DFT results

BaSrCuO3(010) slab (space group Imm2), 6.0 Å thick / LDA / average DOS within approximately ±0.2 eV of the Fermi level 0.321 states/eV per atom
ordered FeTe0.5Se0.5(11-20) slab (space group R-3m), 3.6 Å thick / PBEsol (remark: doubtful) / average DOS within approximately ±0.2 eV of the Fermi level 0.929 states/eV per atom
NiAuSn2 (space group P-3m1) / LDA / average DOS within approximately ±0.2 eV of the Fermi level 0.497 states/eV per atom / Fermi velocity averaged over the Fermi surface 6.888 10⁵ m/s
NbMo5 (space group Cmmm), (010) surface, 20.0 Å film / LDA / average DOS within approximately ±0.2 eV of the Fermi level 0.655 states/eV per atom
MoAg (space group P2_1/m) / PBEsol / average DOS within approximately ±0.2 eV of the Fermi level 0.530 states/eV per atom / Fermi velocity averaged over the Fermi surface 4.930 10⁵ m/s / arithmetic mean of the Voigt and Reuss shear moduli 67.04 GPa / Young's modulus (Voigt–Reuss–Hill average) 178.8 GPa / Poisson's ratio (Hill) 0.334 / v_L (polycrystal) 5.037 km/s
rhombohedral Bi (space group R-3m), (0001) surface, 15.5 Å film / PBE (remark: doubtful) / average DOS within approximately ±0.2 eV of the Fermi level 0.136 states/eV per atom
LaHg2(11-20) slab (space group P6/mmm), 7.5 Å thick / LDA / average DOS within approximately ±0.2 eV of the Fermi level 0.834 states/eV per atom
RuNi3(100) slab (space group Pmmn), 8.2 Å thick / LDA / average DOS within approximately ±0.2 eV of the Fermi level 1.738 states/eV per atom
PtNiSi2(010) slab (space group Pmc2_1), 17.2 Å thick / LDA / average DOS within approximately ±0.2 eV of the Fermi level 0.417 states/eV per atom
Al (space group Fm-3m), (001) surface, 4.0 Å film / optB88-vdW / average DOS within approximately ±0.2 eV of the Fermi level 0.561 states/eV per atom
Ni2GaAs(100) slab (space group Pmn2_1), 6.9 Å thick / LDA / average DOS within approximately ±0.2 eV of the Fermi level 0.503 states/eV per atom
VNbS4(010) slab (space group Cmmm), 12.4 Å thick / PBEsol / average DOS within approximately ±0.2 eV of the Fermi level 0.679 states/eV per atom